DFT results

At the PBEsol level, Sc2PdCu2 in P4/mbm, tetragonal shows a density of states N(E) averaged over approximately EF ± 0.2 eV of 0.815 states/eV per atom.
At the r2SCAN+SOC level, Y2ScGe2(100) in P4/mbm, tetragonal (t_film = 10.9 Å) shows a workfunction of 3.04 eV.